DFT results

When AuBiOTe in Cmme is calculated with PBEsol+D3(BJ), the DOS near E_F (about ±0.2 eV) is 0.024 states/eV per atom.
When monoclinic Ba-Cu-Sn compound BaCu2Sn2 in #12 is calculated with r2SCAN+SOC, the DOS near E_F (about ±0.2 eV) is 0.415 states/eV per atom.
We ran PBEsol on hexagonal Sc-Cu compound ScCu3 in #194 (on the lattice of ScRh3) and found that its DOS near E_F (about ±0.2 eV) is 0.587 states/eV per atom.
When tetragonal Ca-Pd-Al compound CaPdAl6 in #123 (-0.8% biaxial strain in the (001) plane) is calculated with vdW-DF-cx, the DOS near E_F (about ±0.2 eV) is 0.296 states/eV per atom, the strain-induced change in total energy is 0.686 meV atom⁻¹ and the ⟨σ_∥⟩ (tension positive) is -0.793 GPa.
We ran r2SCAN+SOC on cubic Sr-Y-Al compound SrYAl4 in #216 (+1% biaxial strain in the (110) plane, other dimensions held) and found that its DOS near E_F (about ±0.2 eV) is 0.544 states/eV per atom, its strain-induced change in total energy is 2.229 meV atom⁻¹ and its ⟨σ_∥⟩ (tension positive) is 1.573 GPa.
We ran PBEsol on hexagonal Cd-Ag-Zn compound CdAgZn in #187 and found that its DOS near E_F (about ±0.2 eV) is 0.223 states/eV per atom, its Fermi-surface average of v_F is 11.87 10⁵ m/s, its Hill-averaged shear modulus G_H is 29.31 GPa, its Young's modulus E in the Hill approximation is 79.59 GPa, its elastic stiffness coefficient c11 is 158.0 GPa and its elastic stiffness coefficient c12 is 87.41 GPa.
We ran SCAN on orthorhombic ordered Hf0.75Ti0.25Ir in #44 (-1% biaxial strain in the (100) plane) and found that its DOS near E_F (about ±0.2 eV) is 0.599 states/eV per atom.
We ran AM05 on cubic Sc-Re-Ni compound ScReNi4 in #216 and found that its DOS near E_F (about ±0.2 eV) is 1.456 states/eV per atom, its degree of spin polarisation around E_F is 4.87 % and its largest single-site spin moment (m_max) is 0.991 μB.
We ran HSE03+SOC on trigonal Zr3SSeTe4 in #156 (+2% biaxial strain in the (0001) plane) and found that its DOS near E_F (about ±0.2 eV) is 0.111 states/eV per atom.
We ran r2SCAN+rVV10 on ThCr2Si2-type Co2SrSi2 (-1% biaxial strain in the (001) plane) and found that its DOS near E_F (about ±0.2 eV) is 0.312 states/eV per atom, its strain-induced change in total energy is 2.343 meV atom⁻¹ and its ⟨σ_∥⟩ (tension positive) is -2.216 GPa.
When cubic Hf-Li-Ga compound Hf2LiGa in #225 is calculated with HSE06, the DOS near E_F (about ±0.2 eV) is 0.408 states/eV per atom and the Fermi-surface average of v_F is 4.230 10⁵ m/s.
We ran vdW-DF on rhombohedral BiGeTe2 in #166 and found that its DOS near E_F (about ±0.2 eV) is 0.827 states/eV per atom and its Fermi-surface average of v_F is 7.387 10⁵ m/s.
We ran HSE06 on tau-AlMn in #123 (+1% uniaxial strain along [100], other dimensions held) and found that its DOS near E_F (about ±0.2 eV) is 0.345 states/eV per atom, its degree of spin polarisation around E_F is -42.61 % and its largest single-site spin moment (m_max) is 3.940 μB. In the lab, unstrained AlMn (τ, P4/mmm) shows an ordered moment of 1.94 μB (for Mn).
When orthorhombic ordered Mo0.5W0.5Ge2 in #65 (at 9 GPa) is calculated with HSE06, the DOS near E_F (about ±0.2 eV) is 0.073 states/eV per atom.
We ran PBEsol on TiRhNiCu in Pmmm and found that its DOS near E_F (about ±0.2 eV) is 0.276 states/eV per atom, its Fermi-surface average of v_F is 2.978 10⁵ m/s, its Hill-averaged shear modulus G_H is 101.6 GPa, its Young's modulus E in the Hill approximation is 262.9 GPa, its ν_H is 0.294 and its aggregate compressional wave velocity V_P is 6.176 km/s.
We ran optB88-vdW on tetragonal barium copper indium sulfide BaCu2InS4 in #121 and found that its DOS near E_F (about ±0.2 eV) is 0.415 states/eV per atom.
We ran r2SCAN on TiMn2 in I4/mmm and found that its DOS near E_F (about ±0.2 eV) is 0.691 states/eV per atom and its Fermi-surface average of v_F is 2.964 10⁵ m/s.
We ran HISS on tetragonal titanium iridium phosphide TiIr5P in #123 (on the lattice of TiPt5P) and found that its DOS near E_F (about ±0.2 eV) is 0.312 states/eV per atom.
We ran r2SCAN+rVV10 on cubic nickel aluminum germanide Ni4AlGe3 in #229 and found that its DOS near E_F (about ±0.2 eV) is 0.363 states/eV per atom.
We ran r2SCAN on tetragonal ordered YTe0.5Se0.5 in #99 (on the lattice of In2TeSe) and found that its DOS near E_F (about ±0.2 eV) is 0.506 states/eV per atom, its Fermi-surface average of v_F is 5.246 10⁵ m/s, its isotropically averaged Drude plasma energy is 3.878 eV, its intraband plasma energy for polarisation parallel to the basal plane is 4.345 eV, its c-axis Drude plasma frequency is 2.712 eV and its product of resistivity and electron mean free path, averaged over directions is 19.52 10⁻¹⁶ Ω m².
We ran r2SCAN on tetragonal barium cadmium silver germanide BaCdAgGe2 in #119 and found that its DOS near E_F (about ±0.2 eV) is 0.252 states/eV per atom, its isotropically averaged Drude plasma energy is 4.304 eV, its intraband plasma energy for polarisation parallel to the basal plane is 4.326 eV, its c-axis Drude plasma frequency is 4.261 eV, its product of resistivity and electron mean free path, averaged over directions is 21.57 10⁻¹⁶ Ω m² and its ρ_0λ within the basal plane is 21.77 10⁻¹⁶ Ω m².
When tetragonal CoLuPO in #129 (+1.5% biaxial strain in the (001) plane) is calculated with rMS-RPBEl, the DOS near E_F (about ±0.2 eV) is 0.214 states/eV per atom, the degree of spin polarisation around E_F is 32.58 % and the largest single-site spin moment (m_max) is 0.544 μB.
When trigonal titanium molybdenum vanadium nitride Ti2MoVN4 in #156 (on the lattice of Cr2MoVN4) is calculated with TM, the DOS near E_F (about ±0.2 eV) is 0.625 states/eV per atom.
We ran LDA on tetragonal Sc-Nb-Mn compound ScNb2Mn3 in #123 and found that its DOS near E_F (about ±0.2 eV) is 1.126 states/eV per atom, its degree of spin polarisation around E_F is -39.36 % and its largest single-site spin moment (m_max) is 1.699 μB.